Calculated properties

Calculations on the (100) Zr3W3N4 surface in #5 (11.8 Å film) with r²SCAN+SOC yield a DOS within ~0.2 eV of E_F of 0.433 states/eV per atom. With SG4, we obtain for the (100) CoAuCu4Sn6 surface in #12 (18.7 Å film) a DOS within ~0.2 eV of E_F of 0.501 states/eV per atom. Calculations on the (010) surface of IrCo5Al6 in Cmmm (12.1 Å film) with r2SCAN yield a DOS within ~0.2 eV of E_F of 0.449 states/eV per atom. With MS0, we obtain for the (100) LaIrPdGa2 surface in #129 (6.4 Å film) (remark: doubtful) a DOS within ~0.2 eV of E_F of 0.543 states/eV per atom. With r2SCAN, we obtain for MnIr2Ni6 in #2 (remark: not the ground state) a DOS within ~0.2 eV of E_F of 0.984 states/eV per atom, a spin polarization ratio near the Fermi energy of -40.53 % and a max. atomic spin moment m_s of 3.534 μB. With r2SCAN, we obtain for the (100) surface of CaHf2Ir2 in I4/mmm (6.6 Å film) a DOS within ~0.2 eV of E_F of 0.786 states/eV per atom. Calculations on the (100) surface of FeCo3 in I4/mmm (7.0 Å film) with PBEsol yield a DOS within ~0.2 eV of E_F of 1.262 states/eV per atom, a spin polarization ratio near the Fermi energy of -67.46 % and a max. atomic spin moment m_s of 2.877 μB. With LDA, we obtain for Ca2AuGa in #225 a DOS within ~0.2 eV of E_F of 0.584 states/eV per atom and a Fermi velocity averaged over the Fermi surface of 7.388 10⁵ m/s.